Calculated properties

Ga₄TeSe₂S (R3m, #160) was studied in PBE+D3(BJ), where its hole conductivity effective mass (directional harmonic mean) equals 0.338 m0.

Within vdW-DF-cx, Cd₃ZnTe₂Se₂ (Amm2, #38) ([001] axis strained uniaxially by -1.2%) is found to have a hole conductivity effective mass (directional harmonic mean) of 0.163 m0, a total energy per atom referenced to zero strain of 0.238 meV/atom and a uniaxial normal stress (compression negative) of -0.246 GPa.

silicon(IV) selenide (Ibam, #72) was studied in PBE+D3, where its hole conductivity effective mass (directional harmonic mean) equals 1.413 m0.

Within DFT (PBEsol), Cs₂PtC₂ (P-3m1, #164) (remark: doubtful) is found to have a hole conductivity effective mass (directional harmonic mean) of 0.358 m0.

GeSiO4 (F-43m) was studied in DFT (PBE) (remark: doubtful), where its hole conductivity effective mass (directional harmonic mean) equals 1.752 m0.

cubic diantimony trioxide (+0.5% (001) biaxial strain) was studied in r²SCAN+D4 (remark: doubtful), where its hole conductivity effective mass (directional harmonic mean) equals 2.077 m0.

InGa₄AlP₆ (Cm, #8) (+1% (100) biaxial strain) was studied in DFT (PBEsol), where its hole conductivity effective mass (directional harmonic mean) equals 0.264 m0, its total energy per atom referenced to zero strain equals 2.052 meV/atom and its average in-plane stress (tensile positive) equals 1.651 GPa.

Within DFT (PBE), PbAl₂TiO₆ (I-42m, #121) (at 5 gigapascals) (remark: doubtful) is found to have a hole conductivity effective mass (directional harmonic mean) of 0.814 m0.